monoclinic ordered Sn₀.₅Ge₁.₅SiN₄ (#5), point defect v(Ge)× (site 1 of 2), 28-atom cell, from the pure elements
functional: DFT (PBEsol)
formation energy E_f: 8.36 eV

rhombohedral ordered Ta₀.₅Nb₀.₅C (#166), point defect v(Ta)×, 28-atom cell, from the pure elements
functional: SCAN
remark: doubtful: it includes the strain energy of another functional's geometry
formation energy E_f: 3.83 eV

trigonal InGaAlAs₃ (#156), point defect In(Al)×, 24-atom cell, from the pure elements
functional: DFT (PBEsol)
formation energy E_f: 0.47 eV

rhombohedral TiHfCN (#160), point defect v(Hf)×, 28-atom cell, from the pure elements
functional: r2SCAN meta-GGA
formation energy E_f: 5.21 eV

tetragonal ordered Hf₀.₅Zr₀.₅SiO₄ (#119), point defect v(Si)× (site 2 of 2), 36-atom cell, from the pure elements
functional: MACE-MPA-0 (machine-learned potential)
formation energy E_f: 14.39 eV

orthorhombic CoNiSi₄ (#59), point defect Nᵢ×, 24-atom cell, from the pure elements
functional: DFT (PBEsol)
formation energy E_f: 1.65 eV

cubic ordered Sc₀.₇₅Al₀.₂₅N (#221), point defect Liᵢ×, 32-atom cell, from the pure elements
functional: optB88-vdW
remark: doubtful: it includes the strain energy of another functional's geometry
formation energy E_f: 2.56 eV

tetragonal TiN (#139), point defect Nᵢ×, under -1% of biaxial strain in the (001) plane, 32-atom cell, N-rich
functional: DFT (PBEsol)
formation energy E_f: 4.91 eV

2H-GaS, point defect Gaᵢ×, 32-atom cell, Ga-rich
functional: PBEsol+D3(BJ)
remark: doubtful: it includes the strain energy of another functional's geometry
formation energy E_f: 1.44 eV

GeSe2, neutral Ge vacancy in a sheet, 36-atom cell, Se-rich
functional: PBE+D3(BJ)
remark: doubtful: it includes the strain energy of another functional's geometry
formation energy E_f: 2.20 eV

triclinic In₄GaAlAs₆ (#1), point defect v(In)× (site 3 of 4), 24-atom cell, from the pure elements
functional: DFT (PBE)
remark: doubtful: it includes the strain energy of another functional's geometry
formation energy E_f: 2.12 eV

monoclinic ordered In₀.₄Ga₀.₆As (#8), point defect Cuᵢ×, 30-atom cell, from the pure elements
functional: revPBE
remark: doubtful: it includes the strain energy of another functional's geometry
formation energy E_f: 1.34 eV

trigonal MgGeN₂ (#156), point defect Geᵢ×, under +1.6% of biaxial strain in the (0001) plane (on the ordered crystal's own axes), 36-atom cell, from the pure elements
functional: DFT-LDA
remark: doubtful: it includes the strain energy of another functional's geometry
formation energy E_f: 4.52 eV

monoclinic La₃Al₃N₂O₆ (#8), point defect La(Al)× (3-fold site), 28-atom cell, from the pure elements
functional: MACE-MPA-0 (machine-learned potential)
formation energy E_f: -0.47 eV

monoclinic Ga₂Al₂SiO₈ (#12), point defect v(O)× (next to 1 Al and 3 Ga), 39-atom cell, from the pure elements
functional: optB88-vdW
remark: doubtful: it includes the strain energy of another functional's geometry
formation energy E_f: 6.07 eV

cubic KCdCl₃ (#221), point defect v(Cl)×, 40-atom cell, from the pure elements
functional: DFT (PBE)
remark: doubtful
formation energy E_f: 2.13 eV

CsGaS₂-mC16, point defect v(S)×, 32-atom cell, from the pure elements
functional: DFT (PBE)
formation energy E_f: 2.31 eV

trigonal ordered W₀.₅Mo₀.₅Se₁.₅Te₀.₅ (#156), point defect Te(W)×, 24-atom cell, from the pure elements
functional: MACE-MPA-0+D3(BJ) (machine-learned potential)
formation energy E_f: 3.36 eV

SnSi3Ge4 (Cm), neutral Sn vacancy, 32-atom cell, from the pure elements
functional: MACE-MPA-0 (machine-learned potential)
formation energy E_f: 1.59 eV

NaAuF4 (I4/mcm), neutral F interstitial, 24-atom cell, from the pure elements
functional: DFT (PBE)
remark: doubtful: it includes the strain energy of another functional's geometry
formation energy E_f: 0.84 eV

rhombohedral ordered Ge₁.₅Si₁.₅N₄ (#146), point defect v(N)× (next to 1 Ge and 2 Si), 28-atom cell, from the pure elements
functional: DFT (PBEsol)
remark: doubtful: it includes the strain energy of another functional's geometry
formation energy E_f: 4.01 eV

trigonal ordered CdS₀.₅Se₀.₅ (#156), point defect v(Cd)× (next to 4 S), 32-atom cell, from the pure elements
functional: DFT (PBEsol)
remark: doubtful
formation energy E_f: 3.79 eV

zincblende AlSb, point defect v(Al)×, 32-atom cell, Sb-rich
functional: DFT (PBE)
formation energy E_f: 2.39 eV

Hf2Zr2C3N (R3m), neutral C-on-N antisite, 32-atom cell, from the pure elements
functional: r2SCAN meta-GGA
formation energy E_f: 1.94 eV

beta-Ti₃Au, point defect v(Ti)×, 32-atom cell, Au-rich
functional: DFT (PBEsol)
formation energy E_f: 2.15 eV

tetragonal MgGePb₂N₄ (#82), point defect v(Pb)× (site 1 of 2), 32-atom cell, from the pure elements
functional: DFT-LDA
formation energy E_f: 2.08 eV

half-Heusler IrMnSb, point defect Sbᵢ×, 24-atom cell, from the pure elements
functional: PET-OMat-S (machine-learned potential)
formation energy E_f: 0.69 eV

orthorhombic Zr₃NbN₄ (#65), point defect v(Zr)× (site 1 of 2), 32-atom cell, from the pure elements
functional: SevenNet-l3i5 (machine-learned potential)
formation energy E_f: 2.68 eV

monoclinic ordered PtS₀.₇₅Se₀.₇₅Te₀.₅ (#6), point defect v(Se)× (site 2 of 3), 24-atom cell, from the pure elements
functional: PBE+D3(BJ)
formation energy E_f: 1.91 eV

orthorhombic Y₂InN₃ (#71), point defect v(In)×, 30-atom cell, from the pure elements
functional: DFT-LDA
remark: doubtful: it includes the strain energy of another functional's geometry
formation energy E_f: 5.16 eV

orthorhombic ordered Ga₀.₂₅Al₀.₇₅Sb₀.₅As₀.₅ (#38), point defect Sb(Al)× (site 2 of 2), 32-atom cell, from the pure elements
functional: DFT (PBEsol)
formation energy E_f: 1.97 eV

La5Sb3 (P63/mcm), neutral La interstitial, 32-atom cell, Sb-rich
functional: BLYP
remark: doubtful: it includes the strain energy of another functional's geometry
formation energy E_f: 3.62 eV